formula, symmetry, system, functional, result
La₂Ag₃CuAl₄, "C222, No. 21", -, HSE06, electronic DOS in a window of about ±0.4 eV centered on the Fermi energy 0.485 states/eV per atom
TaRhNiCu, I-4m2, "(100) surface, 3.8 Å film", PBEsol, electronic DOS in a window of about ±0.2 eV centered on the Fermi energy 1.020 states/eV per atom
AlTeBr, P-1, -, HSE06+D3(BJ), calculated E_gap 2.68 eV
CdSb₂, "P3̄m1, No. 164", "(0001)-oriented surface, 11.0-Å-thick slab", HSE06, electronic DOS in a window of about ±0.2 eV centered on the Fermi energy 0.466 states/eV per atom